Computed values

Al in Fm-3m, cleavage through a sheet of Zn on Al sites in the (111) plane, 3.63 Zn per nm² or 1 per 4 primitive cells of the plane, neutral cell, cut between atomic planes 2.30 Å apart by RPBE on rescaled r2SCAN geometries (remark: not checked against measurements) => change in the work of rigid separation from the pure host value, per zinc atom -0.14 eV, ideal cleavage strength (rigid separation, estimated at the opening where the r2SCAN stress peaks) 10.4 GPa, estimated change in peak cohesive stress (σ$_{max}$ − σ$_{max}$,pure)/σ$_{max}$,pure at the r2SCAN peak-traction opening -3.3 %
cobalt in #194, cleavage fracture on a (0001) plane decorated with Zn_Co substitutional defects, Γ_Zn = 4.78 nm⁻² (1 per 4 primitive 2D cells), cell charge q = 0, cleaved between atomic planes spaced by 1.98 Å by DFT-PBEsol (remark: not checked against measurements) => change in the work of rigid separation from the pure host value, per zinc atom -0.66 eV, maximum traction under rigid separation 33.3 GPa, relative change in peak traction with respect to the pure crystal -8.3 %